- vapor-phase elimination of atomic O from Ga(O)H to give GaH: CCSD(T)//ωB97X-D3(BJ) (remark: not checked against measurements) BDE(0 K) 4.41 eV
- gas-phase reaction CH3C(CH3)NH → CH3C(CH3)N + H: r²SCAN+rVV10//PBE0-D3(BJ) (remark: not checked against measurements) ΔH_298K of reaction 359.1 kJ/mol
- amorphous TiO2 with 4.1 OH per nm², carrying the product of Mo(CO)6 → Mo(CO)5* + CO, reaction Mo(CO)5* + H2 → Mo(CO)4(H2)* + CO, 1.46 nm² cell, gas at 10 Pa: transition-state theory on HSE06-D3(BJ)//r²SCAN+rVV10 (remark: not checked against measurements; one patch of a glass that a learned potential made; the ligand could probably leave far faster unaided) log10[k(250 °C)/s⁻¹] for the adsorbed precursor state reacting 3.6
- IrO₂ (P4₂/mnm, #136), interstitial H atom, most stable position, H coordination: 1 O, H source: H₂(g): PBEsol on rescaled r²SCAN geometries (remark: not checked against measurements) solution energy E_sol excluding zero-point energy 0.09 eV, zero-point-corrected dissolution energy (zero-point term from r²SCAN) 0.28 eV
- InN (P6₃mc, #186), 90° Shockley partial dislocation on the basal plane, Burgers vector 1/3⟨1-100⟩, line along ⟨11-20⟩, glide plane (0001), core structure: glide set, with the double-period reconstruction, dipole array with cores 17 Å apart: HSE06 on r²SCAN geometries (remark: not checked against measurements; the cell has little or no gap, so it may not be converged) total energy per unit length of dislocation line, E_core + E_el + E_SF, In/N core average 0.920 eV/Å
- β-ZrF4(100), ligand transfer F* + TiCl4 → Cl* + TiFCl3, which hands Cl to a top Zr atom (originally bonded to 6 F), 1.54 nm² cell: RPBE//r²SCAN+rVV10 (remark: not checked against measurements) ΔE_ads before reaction (negative if bound) 0.77 eV, overall reaction energy, separated reactants to separated products 0.13 eV, energy of the adsorbed products relative to the separated reactants, before desorption 1.01 eV, reaction energy of the product desorption step -0.88 eV
- unsupported 6-cation-layer ZrO₂ (100) slab cleaved from the monoclinic P21/c phase, 2×1 surface cell, no adsorbates: r²SCAN+rVV10 (remark: this method missed its lab check) relative change in interlayer spacing from the bulk value for cation layers 1 and 2 (layer 1 at the surface, mean of the two faces) -2.1 %, relative change in interlayer spacing from the bulk value for cation layers 2 and 3 (layer 1 at the surface, mean of the two faces) 0.3 %, relative change in interlayer spacing from the bulk value for cation layers 3 and 4 (layer 1 at the surface, mean of the two faces) -0.3 %
- a 5-layer stack of WSe2 in AbA CaC AcA BaB AbA stacking, sites lettered from the bottom, anions in capitals: HSE06 on r²SCAN+rVV10 geometries (remark: not checked against measurements) calculated VBM–CBM gap 1.62 eV
- dissociation of adsorbed Al(C₂H₅)Br into adsorbed Al(C₂H₅) and Br on the Al/Sc-terminated Al₃Sc(111) surface: RPBE//rev-vdW-DF2 activation barrier relative to the adsorbed reactant 0.09 eV
- YMoC2 (Pnma), r2SCAN structure, axes b < a < c: GGA-PBEsol average Fermi velocity 3.99 ×10⁵ m/s
- Ge (Fd3̄m, #227), Ge PKA, primary knock-on atom with 4 bonds to Ge, given 27.1 eV of kinetic energy along [0.69 1 -0.38], 54° from head-on with a bonded neighbor, aimed 1.3 Å wide of the Ge atom 4.5 Å ahead, one 144-atom simulation at 0 K: r²SCAN molecular dynamics displacement of the primary knock-on atom from its lattice site at 5.3 fs 0.45 Å, displacement of the primary knock-on atom from its lattice site at 8.01 fs 0.67 Å, displacement of the primary knock-on atom from its lattice site at 12.16 fs 1.01 Å, displacement of the primary knock-on atom from its lattice site at 17.87 fs 1.45 Å, displacement of the primary knock-on atom from its lattice site at 26.72 fs 2.12 Å, displacement of the primary knock-on atom from its lattice site at 39.68 fs 3.00 Å
- zinc-blende CdS, interstitial Ru atom: DD-RSH-CAM (remark: a lower state may be missing; this method missed its lab check on levels) FWHM at 300 K of the luminescence from electron capture by a centre of charge +2 0.39 eV
- B1-phase Al₀.₇₅Sc₀.₂₅N with Ga occupying 16.7% of cation sites, fully relaxed Al₂₈Sc₁₂Ga₈N₄₈ supercell, one special quasi-random structure: r²SCAN+rVV10 effective coordination number around N 5.8, average bond length of N 2.089 Å
- Y-doped m-ZrO₂ (P21/c), 6.25 cat% Y, with 1.56% compensating O vacancies, epitaxial constraint: polar phase (001), biaxial strain +1%, orientation of lowest energy for this phase, 1 SQS, Zr₃₀Y₂O₆₃: HSE06 on r²SCAN+rVV10 geometries (remark: not checked against measurements) calculated VBM–CBM gap (counting any defect levels) 5.17 eV
- β-phase Si₃N₄(0001) with surface group densities of 6.0 nm⁻² (NH₂) and 6.0 nm⁻² (NH), reaction N-GaMe2* + NH3 → N-GaMe(NH2)* + CH4 (co-reactant's ligand exchange; following N-H* + GaMe3 → N-GaMe2* + CH4; the grafted Ga is bonded to one N and one NH2 of the surface), cell cross-section 1.50 nm² parallel to the surface: transition-state theory on ωB97M-V//r²SCAN+rVV10 with a CCSD(T) cluster correction (remark: r2SCAN+rVV10 missed its lab check on barriers) log10 of the number of barrier crossings per second per free site from the gas at 1 Torr, 100 °C -13.3, log10 of the number of barrier crossings per second per free site from the gas at 1 Torr, 200 °C -9.6, log10 of the number of barrier crossings per second per free site from the gas at 1 Torr, 300 °C -7.2, log10 of the number of barrier crossings per second per free site from the gas at 1 Torr, 400 °C -5.4, log10 k (s⁻¹) for barrier crossing from the adsorbed state, 100 °C -8.2, log10 k (s⁻¹) for barrier crossing from the adsorbed state, 200 °C -3.5
- gaseous SiHFBr⁺, singlet, cation of: bromofluorosilyl radical: ωB97X-D3(BJ) distance between the silicon and hydrogen atoms 1.461 Å, distance between the silicon and fluorine atoms 1.543 Å, distance between the silicon and bromine atoms 2.079 Å, ∠Br–Si–F 119 deg, ∠Br–Si–H 125 deg, ∠F–Si–H 116 deg
- polar o-phase (Pca21) HfO₂ (010) film with 6 layers of metal ions and vacuum on both sides, polar axis ∥ c, 1 O removed and 1 NH put in instead at each surface of a 26 Å² cell: r²SCAN on r²SCAN+rVV10 geometries (remark: not checked against measurements; sensitive to the arrangement of H) vacuum-level difference ΔE_vac between the two sides (absolute value) 0.00 eV
- third intermediate in the aqueous cleavage of the Si-O bond of Si(OH)F2-OSiH3 (a cluster model of SiO2) by acid hydrolysis with H3O⁺, 3 further explicit waters, etchant at 1 mol/L, associative path; at this point: adduct: B3LYP-D4/C-PCM Si–O(leaving group) distance 1.886 Å
- an isolated pair of neutral Pd and Ag atoms, lowest electronic state found, head-on collision, by centre-of-mass energy: scalar-relativistic LDA (remark: not checked against measurements) minimum approach distance at an energy of 1 eV 1.938 Å, minimum approach distance at an energy of 3 eV 1.843 Å, minimum approach distance at an energy of 10 eV 1.663 Å, minimum approach distance at an energy of 30 eV 1.449 Å, minimum approach distance at an energy of 100 eV 1.185 Å, minimum approach distance at an energy of 300 eV 0.935 Å
- gaseous SiMe2(OMe)2, name: dimethoxydimethylsilane: ωB97X-D3(BJ) zero-point vibrational energy (ZPVE) 4.358 eV
- the gas-phase dissociative ionization e⁻ + nPrSH → CH2CH2SH + CH3⁺ + 2 e⁻, parent molecule: 1-propanethiol: CCSD(T)//ωB97X-D3(BJ) (remark: not checked against measurements) 0 K thermochemical limit for the reaction 13.54 eV
- GaAs:Bi (F-43m, [Bi] = 1.4×10²¹ cm⁻³, 6.25% of the As sublattice), periodic neutral impurities, r2SCAN lattice of the undoped host, spin-orbit coupling neglected: TASK on r²SCAN geometries (remark: not checked against measurements) rms electron–impurity matrix element times supercell volume at momentum transfer 1.11 Å⁻¹, 0.41 eV from the band edge 23 eV Å³
- OH-terminated amorphous SiO₂ (4.1 OH nm⁻²), reaction OH* + Hacac → acac* + H2O (Hacac = acetylacetone (enol)), A = 1.45 nm², P = 10 Pa: transition-state theory on rev-vdW-DF2//r²SCAN+rVV10 (remark: this method missed its lab check on sticking probabilities; a higher saddle may lie on the way; one patch of a glass that a learned potential made; the slab has a lower form) log10 of the site-normalised net rate (s⁻¹) at 150 °C, parallel reactions not considered -6.4, log10 of the site-normalised net rate (s⁻¹) at 250 °C, parallel reactions not considered -5.6, log10 of the site-normalised net rate (s⁻¹) at 350 °C, parallel reactions not considered -5.0, log10 of the site-normalised net rate (s⁻¹) at 450 °C, parallel reactions not considered -4.6
- an isolated pair of neutral Pd and Pt atoms, lowest electronic state found, relative to the separate atoms: scalar-relativistic CCSD(T) (remark: not checked against measurements; lacks spin-orbit coupling, which matters here) pair potential V(r) at r = 1.1 Å 166.4 eV, pair potential V(r) at r = 1.2 Å 106.0 eV, pair potential V(r) at r = 1.3 Å 67.35 eV, pair potential V(r) at r = 1.4 Å 42.38 eV, pair potential V(r) at r = 1.5 Å 26.15 eV, pair potential V(r) at r = 1.6 Å 15.64 eV